Within r²SCAN, NaScSe2O6 (No. 62) (+6.75% shear strain between [010] and [100]) (remark: doubtful: the cells may differ in a second way, such as a distortion that only some of them made, so their differences needn't come from the stated change) is found to have a conduction-band effective mass of 2.14 m₀.